DFT results

amorphous Ga-Zn-O with Ga:Zn = 1:1, Zn atom (bonded to 4 O at 1.90 to 2.01 Å), quenched sample no. 3, free of defects; r2SCAN (remark: such values missed their lab check; a learned potential made the glass); ⁶⁷Zn quadrupole coupling constant (C_Q): 18.3 MHz; electric-field-gradient (EFG) asymmetry η: 0.28